DFT results

crystal  space group  theory  remark  formation energy [eV per atom]  experiment
K2Zn2O3  P21/c  DFT-PBE  doubtful: it includes the strain energy of another functional's geometry  -1.34  -
In4AlP5  R3m  PET-OMat-S (machine-learned potential)  -  -0.29  -
rhombohedral C2 Si1 W1  R3m, No. 160  DFT (LDA)  doubtful: it includes the strain energy of another functional's geometry  0.32  -
orthorhombic In2Te3 (diindium tritelluride)  Imm2, No. 44  DFT (LDA)  -  -0.25  In2Te3 (ZnS type, F-43m): formation enthalpy -199 kJ/mol (298 K)
monoclinic hafnium tantalum carbide (HfTa2C3)  P2/m, No. 10  DFT-PBEsol  -  -0.82  -
rhombohedral titanium gallium oxide (TiGa3O6)  R3, No. 146  MACE-MPA-0 (machine-learned potential)  -  -2.22  -
4H-tin(IV) sulfide  P63mc, No. 186  PBE+D3  doubtful: it includes the strain energy of another functional's geometry  -0.50  SnS2 (berndtite, P-3m1): formation enthalpy -0.5175 eV/atom (298 K)
scheelite-type strontium molybdate  -  DFT (LDA)  doubtful: it includes the strain energy of another functional's geometry  -2.93  formation enthalpy -370 kcal/mol (298 K)
monoclinic O8 Si2 Sn1 Ti1  Pm, No. 6  DFT-PBE  -  -2.33  -
monoclinic ordered BaSr0.5Ca1.5Hg2  Pm, No. 6  MACE-MPA-0 (machine-learned potential)  -  -0.43  -
trigonal Mg6 Se1 Te5  P3m1, No. 156  DFT-PBE  -  -0.93  -
rhombohedral Bi1 I12 Sb3  R3, No. 146  AM05  doubtful: it includes the strain energy of another functional's geometry  -0.69  -
CsNaPdI2Br4  I-4m2  DFT (r2SCAN)  -  -1.09  -
monoclinic Ge1 Si5 Ta3  C2, No. 5  PET-OMat-S (machine-learned potential)  -  -0.42  -
ZrTa3C4  Pm-3m  r2SCAN+D3(BJ)-ATM  -  -0.84  -
monoclinic ordered W0.5Mo0.5O2  Cm, No. 8  DFT-PBE  doubtful: it includes the strain energy of another functional's geometry  -1.92  -